DFT results

HSE06 hybrid DFT gives a vacancy of Sn in rutile SnO2 (P42/mnm) (net spin 0 μB at charge 0 and 1 μB at charge -1, in a metastable form at charge 0) (remark: the same atoms are lower as another defect) a trap level Et − Ev (0/-1) of 1.42 eV and a trap depth Ec − Et (0/-1) of 1.44 eV.